| formula | space group | case | method | remark | result |
|---|---|---|---|---|---|
| H$_2$O* dissociation to OH* and H* on the Mo(321) surface at a Cp precoverage of 2.4 nm⁻² | - | lateral cell area: 1.67 nm² | harmonic transition-state theory on r2SCAN+rVV10//rev-vdW-DF2 | the same calculation in rev-vdW-DF2 missed its lab check on clean surfaces' barriers; the layer has a lower arrangement that the search missed | log10 of the forward rate constant in s⁻¹ at 200 °C 10.2; log10 of the forward rate constant in s⁻¹ at 300 °C 10.7; log10 of the forward rate constant in s⁻¹ at 400 °C 11.1 |
| single H trapped at an O vacancy in amorphous In–La–O with an In:La cation ratio of 5:1 | - | - | DD-PBE0 | a learned potential made the glass; not checked against measurements; leaves out levels buried in the valence band; some of its traps are shallow in r2SCAN, and may ionise in a larger cell | scatter (standard deviation) over sites of the occupied Kohn-Sham defect level, q = -1 0.52 eV |
| monoclinic HfO2 | P21/c | Sc on Hf's site next to a vacancy of O, in its lowest form at each charge | hybrid DFT (HSE06) | its two charges lie on unlike sites or axes; not checked against measurements | transition level ε(0/1+) measured from the VBM 4.04 eV; pressure coefficient of ε(+1/0) − E$_V$ -5 meV/GPa; pressure coefficient of E$_C$ − ε(+1/0) 5 meV/GPa |
| α-cristobalite SiO$_2$(101) with 4.9 single Si-OH groups per nm² | - | reaction O-SbI2* + H2O → O-SbI(OH)* + HI (co-reactant's ligand exchange; following O-H* + SbI3 → O-SbI2* + HI; the grafted Sb is bonded to one O of the surface), lateral cell area of 1.63 nm² | transition-state theory on r2SCAN+rVV10 | this method missed its lab check on barriers; a lower path may exist; the products lie above the transition state | decadic logarithm of the rate per available site in 1/s, from the gas phase over the barrier, at 1 Torr and 100 °C -2.4; decadic logarithm of the rate per available site in 1/s, from the gas phase over the barrier, at 1 Torr and 200 °C -1.7; decadic logarithm of the rate per available site in 1/s, from the gas phase over the barrier, at 1 Torr and 300 °C -1.2; decadic logarithm of the rate per available site in 1/s, from the gas phase over the barrier, at 1 Torr and 400 °C -0.8; common logarithm of the rate constant in s⁻¹ for the adsorbed reactant to cross the barrier at 100 °C -0.6; common logarithm of the rate constant in s⁻¹ for the adsorbed reactant to cross the barrier at 200 °C 2.0 |
| non-crystalline Si$_3$N$_4$ with surface concentrations [NH$_2$] = 4.3 nm⁻² and [NH] = 4.3 nm⁻² | - | etch step (*N)3SiF + HF(g) → (*N)2SiF2 + *NH (HF breaking the Si-N back bond, with a neighbouring group of the surface as the proton's relay), Si site, starting coordination 1 F (1.60 Å) + 3 N (1.73, 1.76, 1.78 Å), rupture of the 1.78 Å bond, lateral cell area 1.16 nm² | r2SCAN+rVV10 | not checked against measurements; its edge-sharing tetrahedra may be unusually reactive; one patch of a glass that a learned potential made; one site of one small amorphous model; the surface is metastable, as it has a lower form | reaction energy from separated reactants to product -2.08 eV |
| non-crystalline In-Ga oxide of metal composition In:Ga = 1:5 | - | Ga atom (bonded to 4 O; 3.90 Å from the defect) at an O vacancy (charge 0; the missing O was bonded to 2 In and 2 Ga; nearest metals Ga at 1.0 Å, Ga at 2.2 Å, In at 2.2 Å, In at 2.8 Å and Ga at 3.2 Å) | LAK on r2SCAN geometries | such values missed their lab check; a learned potential made the glass; the sign means little, as η is near 1 | NQCC C_Q for Ga-71 -22.7 MHz |
| non-crystalline Ga-Zn oxide of metal composition Ga:Zn = 1:5 | - | O atom (bonded to 4 Zn; 3.99 Å from the defect) at an O vacancy holding one H (charge -1; as H on metal; the missing O was bonded to 5 Zn; nearest metals Zn at 2.0 Å, Zn at 2.0 Å, Zn at 2.2 Å, Zn at 2.4 Å and Zn at 2.5 Å) | DFT (r2SCAN) | such values missed their lab check; a learned potential made the glass; it may ionize in a larger cell; metals trap two of the electrons, and in HSE06 such forms are almost never as stable as charge +1 | NQCC C_Q for ¹⁷O 2.23 MHz; quadrupolar asymmetry parameter η$_Q$ 0.16 |
| reaction Ir(C2H4)2(Cp)* + O* → Ir(C2H4)2* + cyclo[CH(O)CHCHCHCH]* on Ir(211) | - | - | optB88-vdW//rev-vdW-DF2 | this method puts whole depositions too far uphill; an adsorbate's ring lies on the surface, and has nearly left its metal | surface reaction energy ΔE, each adsorbate in its own cell 0.07 eV |
| Ta-doped Σ13 (320)[001] symmetric tilt grain boundary in fcc Cu | - | area per solute atom of 0.69 nm² | DFT (r2SCAN) | only its sign was checked against measurements | solute-induced change in the work of separation per solute atom in the Rice-Wang model, lowest-energy site on either fracture surface (negative = embrittling) 0.42 eV; work of separation with solute minus that without, per area (solute at the most stable site of either fracture surface) 0.10 J/m2 |
| zirconium monosilicide | Cmcm | N–vacancy defect pair ($\mathrm{N_{i}}$–$\mathrm{V_{Zr}}$) | LAK + defect scattering theory | not checked against measurements | direction-averaged residual resistivity per atomic percent in the dilute limit 77.7 μΩ cm per at.% |
| the reaction Co(CH2CHCH2)(CO)3* + O* → Co(CO)3* + CH2CHCH2O* on Co(0001) | - | - | RPBE//rev-vdW-DF2 | a ligand is bound by another atom than usual; only an estimate, as no saddle converged | activation barrier with respect to the separately adsorbed reactants 1.65 eV |
| ditantalum nitride | P$\bar{3}$1m | La replacing Ta (LaTa), Δμ$_i$ ≤ 0 and vacancy E$_f$ ≥ 0 as the only bounds on the rich limits, no limits from other compounds | PBEsol on r2SCAN geometries | not checked against measurements | defect formation energy of dissolved La, Ta-rich chemical potentials, bulk La reference 2.99 eV; defect formation energy of dissolved La, N-rich chemical potentials, bulk La reference 1.41 eV |
| a-Si$_4$O$_5$N$_2$ | - | reaction Si-O + H2 → Si-H + H-O of one molecule with one Si-O bond, product, one typical site with d(Si–O) = 1.63 Å and ∠Si–O–Si = 152° before reaction, attacked Si bound to 2 O + 2 N, leaving O to 2 Si | r2SCAN+rVV10 | a learned potential made the glass | partial charge of the attacked silicon from Bader analysis 3.04 e; Bader charge on the leaving O atom -1.46 e; Bader charge q of the attacking H from the incoming molecule -0.68 e; Bader charge q(H) of the transferred atom 0.65 e |
| cubic yttria | - | Cu replacing Y (CuY), charge 0, spin 1, on the Y site with 6 O at a mean 2.28 Å, about S6 symmetry, nucleus: Y with 6 O at 2.25 to 2.32 Å, 3.44 Å from the atom with the most spin, mean of 6 alike | hybrid DFT (HSE06) | hardly checked against measurements for such a metal; the isotropic part lacks core polarization | A$_{iso}$(⁸⁹Y) 1.11 MHz; ⁸⁹Y dipolar hyperfine coupling constant T (A∥ = A$_{iso}$ + 2T) -0.13 MHz |
| (0001) face of bare titanium | - | ordered monolayer of the phosphonic acid C10H6F17O3P (R-PO(OH)2 → RPO3H* + ½ H2, R = 1H,1H,2H,2H-perfluorodecyl), 1-molecule cell, 2.69 molecules/nm² | rev-vdW-DF2 | this kind of calculation missed its lab check; r2SCAN+rVV10's magnetism here may be an artefact; such changes were mostly too negative; a packing that reacted further is lower, so the layer may not last; without spin, though the layer may be magnetic | WF shift vs. uncoated substrate -0.92 eV |
| bixbyite In2O3 | Ia-3 | Te on O's site, net spin 0 μB at charge +4 and 1 μB at charge +3 | DFT (r2SCAN) | it has rearranged away from the named sites; one charge is never the lowest (negative U); the host also self-traps holes; from an extrapolated curve; such barriers missed their lab check, and real ones can be far lower | E$_b$ (Marcus), hole capture, q = +3 0.01 eV |
| fluorinated ZnO(10$\bar{1}$0) (wurtzite) with F at 11.9 per nm² | - | C atom (in C5HF6O2; bonded to O and 2 C; one of 2 alike) of reacted hexafluoroacetylacetone (enol) (split into C5HF6O2 (on Zn) and H (on O)), surface coverage 0.75 nm⁻² | PBEsol ΔSCF on r2SCAN+rVV10 geometries | not checked against measurements; the surface is metastable, as it has a lower form; other products may be lower; less sure, as electrons probably drifted into a level that the hole pulls down | core-level C 1s binding-energy shift (relative to C bonded to O and 2 C in gaseous Hhfac, a mean over 2 such atoms) -0.94 eV |
| amorphous oxide with a metal composition of In:Ga:Zn = 2:1:1 | - | O atom (neighbours Zn at 2.09 Å (which has 4 O), In at 2.11 Å (5 O), Zn at 2.27 Å (5 O), In at 2.28 Å (6 O)), non-defective cell, melt-quench realization 5, spectrum broadened by 1 eV, photon energies calibrated using the experimental ZnO peak | r2SCAN with half a core hole | not checked against measurements; a learned potential made the glass | O K-edge XAS peak cross-section (1st of 2 peaks) 1.11 Mb; O K-edge XAS intensity at the top of peak 2 of 2 (as a cross section) 0.87 Mb |
| 4H-SiC | P63mc | P on Si's site next to vanadium (V, which isn't a vacancy) on Si's site, 4H polytype, charge +1, spin 1/2, on the quasi-cubic site of Si and the quasi-cubic site of Si, about C1 symmetry, nucleus: Si with 4 C at 1.88 to 1.90 Å, 3.13 Å from the atom with the most spin, mean of 2 alike | DD-PBE0 on HSE06 geometries | the isotropic part lacks core polarization | ²⁹Si isotropic hyperfine coupling constant -20.8 MHz; ²⁹Si anisotropic hyperfine parameter b (with A∥ = a + 2b) -1.16 MHz |
| SiN:H (Si-rich, amorphous, H content 13 at.%, model Si$_{52}$N$_{56}$H$_{16}$) | - | reaction Si-N + HCl → Si-Cl + H-N of one molecule with one Si-N bond, at one 1.76 Å bond picked for a low transition state, with the attacked Si bonded to 3 N and 1 Si, and the leaving N to 3 Si at angles of 106° and 117° to the bond, with the molecule beside it, before it reacts | r2SCAN+rVV10 | the glass is a bond-switching model | distance of the departing nitrogen atom from the attacked silicon atom 1.76 angstrom; internuclear distance r between the attacked silicon and the chlorine of the attacking molecule 4.68 angstrom; r(Cl_mol···H_transferred) 1.30 angstrom; r(leaving N···transferred H) 4.14 angstrom |
| amorphous In-Ga-Zn oxide (In:Ga:Zn = 2:3:1) | - | Ga atom (bonded to 4 O; 3.54 Å from the defect) at an O vacancy (charge +2; the missing O was bonded to 2 Ga and 1 Zn; nearest metals Ga at 2.0 Å, Zn at 2.1 Å, Zn at 2.7 Å, Ga at 3.2 Å and Ga at 3.2 Å) | DFT (r2SCAN) | such values missed their lab check; a learned potential made the glass; includes a lasting rearrangement of the glass | NQCC C_Q for Ga-71 19.4 MHz; quadrupolar asymmetry parameter η$_Q$ 0.74 |
| reaction AlCl3* → AlCl2* + Cl* on Al-terminated RuAl(100) precovered with 2.5 Me-amd per nm² | - | 1.61 nm² cell, Me-amd: N,N'-dimethylacetamidinate | r2SCAN+rVV10//rev-vdW-DF2 | the same calculation in rev-vdW-DF2 missed its lab check on clean surfaces' barriers; the barrier may be too high, as the path starts above the reactants' lowest state; the saddle has no imaginary mode on a rigid slab; the clean surface's cell may differ in width; the clean surface's value is doubtful | transition-state destabilisation relative to the clean surface, both energies referenced to the gas (positive = less stable) -0.03 eV |
| interstitial Cl in amorphous In-Ga-Zn oxide (In:Ga:Zn = 3:1:1) | - | at a site where it rests at charge -1 as a chloride ion, with Cl bonded to In at 2.52 Å, In at 2.56 Å, In at 2.71 Å, Fermi level at the conduction band minimum, against ½Cl2 | HISS | a learned potential made the glass; not checked against measurements; one site in one model; includes a lasting rearrangement of the glass | defect formation energy, q = -1 -1.68 eV |
| ZB indium phosphide | - | Hf replacing In (HfIn), charge +1, atom: P with 1 Hf at 2.50 Å and 3 In at 2.60 to 2.61 Å, 2.5 Å from the defect | HSE06 ΔSCF on r2SCAN geometries | such values missed their lab check, which had only other elements; one k-point can split like atoms by about 0.3 eV | ΔE$_B$(P 2p) relative to the perfect crystal 0.23 eV |
| gaseous Te(NEtMe)2 | - | name: bis(ethylmethylamido)tellurium | G0W0@ωB97X-D3(BJ)//ωB97X-D3(BJ) | not checked against measurements | binding energy of occupied level 8 counted down from the HOMO, degenerate levels counted once 13.2 eV; binding energy of occupied level 9 counted down from the HOMO, degenerate levels counted once 13.7 eV; binding energy of occupied level 10 counted down from the HOMO, degenerate levels counted once 13.9 eV; binding energy of occupied level 11 counted down from the HOMO, degenerate levels counted once 14.2 eV; binding energy of occupied level 12 counted down from the HOMO, degenerate levels counted once 14.7 eV; binding energy of occupied level 13 counted down from the HOMO, degenerate levels counted once 15.1 eV |
| m-zirconium dioxide | - | C–Nb defect pair (CO–NbZr), defect charge -1, O site with CN = 4, host d(O–Zr) = 2.15–2.27 Å | DFT (r2SCAN) | such values missed their lab check | initial-state O 1s BE shift vs. pristine bulk (one atom, 4.7 Å from defect center) -0.27 eV; initial-state O 1s BE shift vs. pristine bulk (one atom, 5.1 Å from defect center) -0.27 eV |
| diamond cubic silicon | Fd$\bar{3}$m | Ge–S defect pair (GeSi–SSi), spin state with total moment 0 μB for defect charge +2 and 1 μB for defect charge +1 | DD-r2SCAN | - | transition level ε(1+/2+) measured from the VBM 0.42 eV; transition level ε(1+/2+) measured down from the CBM 0.73 eV |
| hydroxylated α-Al$_2$O$_3$(0001) (15.3 bridging OH/nm²) | - | C atom (in a molecule with no bond to the surface; bonded to 2 O and C) of intact adsorbed EtCOOH, surface coverage 0.73 nm⁻² | HSE06 ΔSCF on r2SCAN+rVV10 geometries | not checked against measurements; less sure, as electrons probably drifted into a level that the hole pulls down | C 1s XPS binding-energy shift relative to C bonded to 2 O and C in propionic acid vapor -1.48 eV |
| SiH(CH$_3$)$_3$(ads) → Si(CH$_3$)$_3$(ads) + H(ads) on Ru(0001) at a CH$_3$ precoverage of 5.9 nm⁻² | - | lateral cell area: 1.02 nm² | optB88-vdW//rev-vdW-DF2 | the same calculation in rev-vdW-DF2 missed its lab check on clean surfaces' barriers; an adsorbed state may be short-lived | activation barrier relative to the adsorbed reactant 0.34 eV |
| gas-phase dissociation PH2(NMe2)⁺ → PH2 + NMe2⁺ (rearranged) | - | - | ωB97M-V//ωB97X-D3(BJ) | not checked against measurements | energy change on dissociation at 0 K 0.75 eV |
| As-for-Si substitution at the CSL interface of tetragonal MoSi$_2$(110) and WC-type TaN(0001) (N-terminated) | - | one impurity atom per 0.71 nm², near-coincidence match of 4:9 surface cells, in-plane rotation 0.1°, misfit accommodated by straining TaN 2.8% and 2.5% | DFT-PBEsol | the same calculation in r2SCAN missed its lab check; an idealized interface, with no sites tried inside the TaN; the fracture surfaces are metastable | ΔW$_{sep}$ per solute atom (Rice-Wang), solute on the MoSi$_2$ fracture surface, negative for embrittlement -1.17 eV |
| amorphous Ga2O3 | - | Ga atom (bonded to 5 O; 3.90 Å from the defect) at an O vacancy holding one H (charge -1; as H on metal; the missing O was bonded to 3 Ga; nearest metals Ga at 1.6 Å, Ga at 1.9 Å, Ga at 2.1 Å, Ga at 3.2 Å and Ga at 3.4 Å) | HSE06 on r2SCAN geometries | such values missed their lab check; a learned potential made the glass; metals trap two of the electrons | NQCC C_Q for Ga-71 14.4 MHz |